First-principles data

## HfCoPt6 [P4/mmm]
PBEsol results
electronic DOS in a window of about ±0.4 eV centered on the Fermi energy: 1.012 states/eV per atom
highest spin moment of any atom: 2.148 μB